Computed values

Al1 N1 P1 Tl1 (#160) | PBEsol | calculated band gap Eg: 0.00 eV